r2SCAN-D4/SMD//B3LYP-D4 gives Si–O bond cleavage in SiF3-OSiH3 (a cluster model of SiO2) by HF2⁻ in aqueous solution (no added explicit waters, c(etchant) = 1 mol dm⁻³, via an associative pathway) (remark: this method missed its lab check; with so few waters the barrier may be far off) a maximum Gibbs energy rise from the reactants or any minimum to a later transition state at 25 °C of 55.0 kJ mol⁻¹ and a common logarithm of the transition-state theory (TST) rate per bond per second in 1 molar etchant at 25 °C of 3.2.
r2SCAN-D4/SMD//B3LYP-D4 predicts that Zr–O bond cleavage in Zr(OH)F2-OZr(OH)3 (a cluster model of ZrO2) by HF2⁻ in aqueous solution (1 M etchant, 3 more waters treated explicitly, bond from the metal to the incoming group forms first) (remark: this method missed its lab check; the metal has fewer neighbors than in many solids, so may react far more easily than its film; the metal may hold too few waters; ωB97M-V's barriers on metals are below measured ones; forms with a further bridge, which can be much lower, were left out) has a maximum Gibbs energy rise from the reactants or any minimum to a later transition state at 25 °C of 42.3 kJ mol⁻¹ and a common logarithm of the transition-state theory (TST) rate per bond per second in 1 molar etchant at 25 °C of 5.4.
ωB97M-V/C-PCM//B3LYP-D4 gives the aqueous cleavage of the Ga-O bond of Ga(OH)2(H2O)-OGa(OH)2(H2O) (a cluster model of Ga2O3) by HCl (3 further explicit waters, etchant at 1 mol/L, its parts already together, a path on which the metal first binds the new group) (remark: this method missed its lab check; the metal has fewer neighbors than in many solids, so may react far more easily than its film; the metal may hold too few waters; ωB97M-V's barriers on metals are below measured ones; forms with a further bridge, which can be much lower, were left out) a maximum Gibbs energy rise from the reactants or any minimum to a later transition state at 25 °C of 25.8 kJ mol⁻¹ and a common logarithm of the transition-state theory (TST) rate per bond per second with 1 molar pre-associated etchant at 25 °C of 8.3.
ωB97M-V/SMD//B3LYP-D4 predicts that the aqueous cleavage of the Si-O bond of Si(CH3)(OH)2-OSiH3 (a cluster model of a low-k organosilicate) by acetic acid (3 additional explicit H₂O, etchant at 1 mol L⁻¹, associative reaction path) (remark: this method missed its lab check) has a maximum Gibbs energy rise from the reactants or any minimum to a later transition state at 25 °C of 82.0 kJ mol⁻¹, a common logarithm of the transition-state theory (TST) rate per bond per second in 1 molar etchant at 25 °C of -1.6 and a per-bond log_10(k_TST/L mol⁻¹ s⁻¹) at 25 °C in the dilute limit of -1.6.
r2SCAN-D4/SMD//B3LYP-D4 predicts that the oxidation of the Si-C linkage of Si(OH)2F-CH2SiH3 (a SiC or SiCO cluster model) by H2SO5 in aqueous solution (nonconcerted oxidation, 3 additional explicit H₂O, 1 M preformed etchant complex) (remark: this method missed its lab check) has a maximum Gibbs energy rise from the reactants or any minimum to a later transition state at 25 °C of 80.9 kJ mol⁻¹ and a common logarithm of the transition-state theory (TST) rate per bond per second with 1 molar pre-associated etchant at 25 °C of -1.4.